DFT results

- anatase TiO2 (I41/amd), Cr on Ti's site, charge +2, spin 1, about Cs symmetry, nucleus: O with 1 Cr at 1.87 Å and 2 Ti at 2.00 to 2.01 Å, 1.87 Å from the atom with the most spin, mean of 2 alike: DD-PBE0 on HSE06 geometries (remark: a lower, rearranged state exists; the ground state is unsure) Fermi contact hyperfine coupling a_iso of ¹⁷O -4.84 MHz, anisotropic ¹⁷O hyperfine coupling constant b (A∥ = a + 2b) -5.65 MHz, ¹⁷O quadrupolar coupling constant CQ -3.51 MHz, local spin population from Voronoi analysis 0.085 electrons
- fluorinated monoclinic HfO2(001) surface bearing 7.6 bridging F/nm², after 3.8 O/nm² were each substituted by 2 F, 1.05 nm^2 surface supercell: HSE06//r²SCAN+rVV10 (remark: the starting surface has a lower form) surface-modification-induced change in vacuum level relative to the electrostatic potential at the slab center 1.39 eV
- cubic BN, vanadium-on-B substitution, charge -1, spin 3/2, about C3v symmetry, nucleus: B with 4 N at 1.50 to 1.59 Å, 2.57 Å from the atom with the most spin, mean of 3 alike: r²SCAN on HSE06 geometries (remark: in a test radical the isotropic part was over 25% off the all-electron value) isotropic component of the boron-11 hyperfine interaction 4.00 MHz, dipolar hyperfine coupling T of ¹¹B (A∥ = a_iso + 2T) 1.31 MHz
- B1-phase AlN with Mg occupying 16.7% and Sn occupying 16.7% of cation sites, relaxed lattice parameters and positions (zero stress), one Al32Mg8Sn8N48 SQS, no configurational averaging: DFT (LDA) (remark: not checked against measurements) cell parameter a 4.163 angstrom
- tantalum nitride (TaN) (P-6m2), free-standing (0001) nanofilm (thickness 1.3 nm), 9 atomic layers, Ta-terminated on both sides, ordered O adlayer of 6.7 atoms/nm² on the top surface, T = 300 K, transport along [11-20]: DFT (r2SCAN) (remark: not checked against measurements; a slightly lower magnetic state may exist; for the clean film: magnetic here, unlike the bulk, perhaps spuriously; for the clean film: functionals differ widely on its moments; for the clean film: not relaxed again in its lowest spin state; for the clean film: another spin state competes) ballistic conductance ratio G/G_clean (same crystallographic direction) 1.25
- diamond-cubic Ge, Ir_Ge center, most stable geometry for each charge state: DFT (r2SCAN) principal value of the isotropic elastic dipole tensor, P, for q = +1 and EF = E_VBM (positive = expansive) -1.2 eV
- P42/nmc HfO2 containing 3.12 cation% Mg, compensating O vacancies on 1.56% and further uncompensated O vacancies on 1.56% of the O sites, relaxed lattice parameters and positions (zero stress), one Hf31MgO62 SQS, no configurational averaging: r²SCAN+rVV10 (remark: the tetragonal cell is distorted, and is tetragonal only on average) effective coordination number (ECN) of Mg 4.9, average bond length of Mg 2.071 angstrom, effective coordination number (ECN) of Hf 6.5, average bond length of Hf 2.131 angstrom, effective coordination number (ECN) of O 3.3, average bond length of O 2.131 angstrom
- zinc-blende GaAs, Au_Ga center, neutral defect with 2 unpaired electrons: PBEsol (partly with r²SCAN force constants) + T-matrix (remark: not checked against measurements; leaves out scattering by the defect's spin or reorientation; rough, as its electronic state depends on the k-points) lowest-lying phonon scattering resonance frequency, phase-shift derived, sharp or broad 1.3 THz